Computed values

Q: What does vdW-DF3-opt1 give for Pd_Sn[0] in PdSn2 (Fm-3m, no. 225) (24-atom supercell, Sn-rich conditions) (remark: doubtful: it includes the strain energy of another functional's geometry)?
A: The defect formation enthalpy ΔH_f is 1.4 eV.

Q: What does r2SCAN+rVV10+SOC give for a nanosheet of NbPo2H (R3m, no. 160) (2L)?
A: The ionization potential is 4.3 eV.

Task: estimate the SOGGA result for a neutral H vacancy (site 1 of 2) in Rb2SiH5F (I4mm) (36-atom cell).
Answer: calculated largest gap near E_F 1.428 eV and calculated E_LUMO − E_HOMO 0.839 eV

Task: estimate the r2SCAN+D3(BJ) result for a sheet of Lu2CAt2 (P-3m1) (1 layer).
Answer: ionization potential 4.4 eV

Q: What does DFT (r2SCAN) give for the (100) face of Ba3Al2Sn2 (Immm, no. 71) (6.9 Å thick film)?
A: The DOS within ~0.2 eV of E_F is 0.792 states/eV per atom.

Task: estimate the rVV10 result for a nanosheet of USeO5 (P2_1/m, no. 11) (1 ML).
Answer: electron affinity (EA) 5.3 eV

Q: What does DFT (r2SCAN) give for Mg_La in LaNi2O4 (C2/c, no. 15) (1 out of 4)?
A: The total spin magnetic moment of the cell is 5 Bohr magnetons and the largest atomic spin magnetic moment is 0.669 Bohr magnetons.

Task: estimate the BEEF-vdW result for Sc_Pt[0] (next to 1 Al, 5 Ga and 3 Sc) in Sc2Pt2Ga3Al (Cm, no. 8) (32 atoms per supercell).
Answer: DOS within ~0.4 eV of E_F 0.466 states/eV per atom

Task: estimate the DFT (r2SCAN) result for the (11-20) surface of ZnAlPS (R3m) (13.4 Å film).
Answer: surface formation energy 0.8 J/m^2

Q: What does DFT (r2SCAN) give for Nb_Ti in TiNi2Cu (Pmmn, no. 59) (1 out of 8)?
A: The substitution energy E_sub is 0.6 eV.

Task: estimate the DFT (r2SCAN) result for the (10-10) face of CaCu2Si (P6_3/mmc, no. 194) (10.5 Å thick film).
Answer: average nearest-neighbour interatomic distance 2.492 Å, vertical distance between the film's topmost and bottommost nuclei 9.110 Å and shortest nearest-neighbor distance 2.321 Å

Q: What does DFT-PBEsol give for v_C[0] (site 2 of 4) in Ta6NbVC4 (P3m1, no. 156) (48 atoms per supercell) (remark: doubtful: the moment doesn't fit the electron count, so bands are partly filled on this k-mesh)?
A: The calculated E_LUMO − E_HOMO is 0.000 eV.

Task: estimate the optPBE-vdW result for P_N (site 1 of 3) in a sheet of CuB2C8N8 (1 out of 8) (remark: doubtful).
Answer: calculated largest gap near E_F 3.301 eV

Task: estimate the DFT (LDA) result for N_S (next to 2 Mn and 1 Ni) in MnNiS4 (Imma, no. 74) (dopant: N, 6.25%) (remark: not the ground state).
Answer: DOS within ~0.4 eV of E_F 0.497 states/eV per atom, spin polarization near E_F -12.74 %, total spin magnetic moment of the cell 9.255 Bohr magnetons and largest atomic spin magnetic moment 2.532 Bohr magnetons

Task: estimate the SevenNet-l3i5+D3(BJ) (machine-learned potential) result for Al_In in beta-InSe (P6_3/mmc, no. 194) (1 out of 16).
Answer: substitution energy E_sub -0.3 eV

Task: estimate the DFT-PBEsol result for the (11-20) surface of Hg2Zn2S3Te (P3m1) (10.1 Å film).
Answer: ionization potential 5.1 eV